First-principles data

Crystal & System & Theory & Remark & Result \\
\hline
amorphous oxide with a metal composition of In:Ga:Zn = 1:3:6 & nearest metal to an H on metal at an O vacancy holding one H (charge -1; with two electrons trapped on metals) & HSE06 ΔSCF on r²SCAN geometries & not checked against measurements; a learned potential made the glass; some sites may ionize in a larger cell; some sites include a lasting rearrangement of the glass; most sites are probably less stable than at charge +1 & 1σ spread of the Zn 2p core-level binding-energy shift over 4 sites where that atom is Zn 0.16 eV \\
acetylacetone (enol) adsorbed on bare Si(100), with buckled dimers (p(2×2)) & coverage 0.85 per nm², intact & RPA+rSE@PBEsol//r²SCAN+rVV10 & the same calculation in CCSD(T)-corrected RPA+rSE missed its lab check; at best metastable, as a reacted form is lower in r2SCAN+rVV10 & binding energy to the surface (negative if bound) -2.66 eV \\
a shorted capacitor of polar (Pca21) HfO2 (001) between Ti(0001) electrodes & 8 cation planes thick, hcp Ti strained to fit the film, abrupt single-domain model, polarization counted from cubic fluorite, at the interface that the polarization points toward & r²SCAN+rVV10 & not checked against measurements; the film reconstructed here & d$_{int}$ (last cation plane of the film to first plane of the electrode) 2.52 Å; vertical buckling in the electrode's terminating layer at the interface 0.58 Å; net Bader charge on the half of the electrode adjacent to the interface 6.51 e/nm²; ⟨q$_{Bader}$⟩ of the film's outermost O atoms -1.40 e; signed distance from the film's outermost cation plane to its outermost oxygen atom (outward positive) 1.47 Å \\
the aqueous cleavage of the Si-N bond of SiF3-N(SiH3)2 (a cluster model of silicon nitride) by water (helped by NH4⁺) & 3 further explicit waters, etchant at 1 mol/L, associative path & ωB97M-V/SMD//B3LYP-D4 & this method missed its lab check & Gibbs free energy of the fourth transition state (Si-N bond cleavage) relative to the separated reactants at 25 °C 18.9 kJ/mol; free energy of the product complex with respect to the isolated reactants at 25 °C -13.7 kJ/mol \\
Ga/Ta co-substituted rutile TiO$_{2}$ (1 Ga and 1 Ta per 8 f.u., each replacing one Ti) & most stable ordering identified (Cm), optimized at zero stress & r²SCAN+rVV10 & not checked against measurements & maximum oxygen offset with respect to its site in the ideal structure 0.03 Å \\
one N2 molecule on free-standing graphene with a six-atom hole (one ring) whose 6 rim atoms are replaced by O & - & rev-vdW-DF2 on r²SCAN+rVV10 geometries & r2SCAN+rVV10 missed its lab check on the few such cases measured & physisorption energy (negative if bound) -0.131 eV \\
TiN(001)/a-ZrO$_{2}$/TiN(001) MIM structure & O atom (bonded to 2 Zr at 1.94 to 2.02 Å with an angle of 110°; 3.8 Å into the amorphous ZrO2 from the electrode's outer plane) in a stack & r2SCAN & one small model of the interface; the stack has a lower, rebuilt form & Bader charge on O in the ground state -1.23 e; increase in electron population on the core-hole atom from states within about 1 eV of the Fermi energy 0.00 \\
N-substituted o-HfO$_{2}$ (Pca2₁, polar) with N on 3.12% of anion sites and compensating vacancies on 1.56% of O sites & unclamped Hf$_{32}$O$_{61}$N$_{2}$ supercell, homogeneous polarization inversion via centrosymmetric Pbcm, O shifting across the cation planes & r²SCAN+rVV10 & this method missed its lab check; real films switch at far lower fields & intrinsic E$_{c}$ from the steepest slope of the path (forward) 20.2 MV/cm; intrinsic coercive field for backward switching, from the steepest slope of the energy path 19.3 MV/cm \\